* KGeVCl6 (P312): PET-OMat-S (machine-learned potential) elastic constant C44 6.32 GPa, Poisson's ratio (Hill average) 0.334, longitudinal speed of sound in a polycrystal 3.206 km/s, transverse speed of sound in a polycrystal 1.601 km/s, elastic Debye temperature 173.5 K
* D019 Fe3Sn, Cr_Fe defect, on 1 of 18 sublattice sites: r2SCAN density of states within about 0.4 eV of the Fermi level 0.595 states/eV per atom, spin polarisation near the Fermi level -24.66 %, net spin moment of the cell 46.95 μB, largest spin moment on one atom 2.785 μB